Computed values

InAlN2 (R-3m, #166), +1% biaxial strain parallel to (0001), zero out-of-plane strain | PBEsol | energy relative to the unstrained cell: 3.260 meV/atom | mean in-plane stress, positive in tension: 5.184 GPa
Be3ZnO3Se (Pm, #6), [100] axis strained by +1.5%, remaining dimensions unchanged | SevenNet-0+D3(BJ) (machine-learned potential) | energy relative to the unstrained cell: 1.036 meV/atom | uniaxial stress, positive in tension: 1.944 GPa
Y2FeCo3B4 (C222, #21), +3.6% [001] uniaxial strain | PET-OMAD-S (machine-learned potential) | energy relative to the unstrained cell: 13.18 meV/atom | uniaxial stress, positive in tension: 10.06 GPa
PbO, free-standing 2D crystal, uniaxially strained by +1% along a shortest lattice vector | PBE | energy relative to the unstrained cell: -0.009 meV/atom | uniaxial stress, positive in tension: -0.011 N/m